Crystal; Symmetry; System; Functional; Remark; Result
MgPt₅; Cmmm; +0.75% uniaxial deformation along [100]; r2SCAN+SOC; -; electronic density of states near the Fermi level (within about 0.2 eV) 0.757 states/eV per atom
SrPdNiZn; R3m; -; PBEsol; -; B_0 67 GPa
Ba₃Bi₂; R-3; -; PET-OMat-S (machine-learned potential); -; "C44 12.50 GPa; Hill-averaged Poisson ratio 0.263; polycrystalline longitudinal sound velocity 2.586 km s⁻¹; transverse sound velocity v_t of the polycrystalline aggregate 1.467 km s⁻¹; Debye temperature from elastic constants 133.9 K"
VW; Fd-3m; -; WC; -; "electronic density of states near the Fermi level (within about 0.2 eV) 0.913 states/eV per atom; Fermi velocity averaged over the Fermi surface 5.064 10⁵ m/s"
Li₂CaCd₂Te₄; C2/m; -; MACE-MPA-0 (machine-learned potential); -; mean atomic volume 32.1 Å3/atom
Cd₂Be₂S₃Se; Amm2; at a pressure of 7.5 GPa; r2SCAN; -; mean atomic volume 18.4 Å3/atom
ordered Mg₀.₇₅Zn₀.₂₅O; Imm2; -; PBEsol; -; mean atomic volume 11.1 Å3/atom
sodium ozonide; P2₁; -; HISS; doubtful: it relaxed to a cell whose proportions differ from the given one's by over 8%; theoretical electronic band gap 0.00 eV
YInGe₂O₇; C2; -; PBEsol; -; mean atomic volume 13.4 Å3/atom
Ti₂Ru₃Al; P4/mmm; -; PBEsol; -; electronic density of states near the Fermi level (within about 0.2 eV) 0.437 states/eV per atom
Cs₂ZnF₅; P4/mmm; biaxial ε_∥ = -1%, (001) plane; r2SCAN; -; "cell length a 6.362 Å; length of lattice vector c 4.165 Å; calculated density 4.197 g/cm3; mean NN distance 2.213 Å; shortest bond length from Cs to its first coordination sphere 3.087 Å; longest Cs bond length in the first coordination shell 3.181 Å"
HfTa₂WC₄; Pmm2; -; r2SCAN-L; -; mean atomic volume 11.3 Å3/atom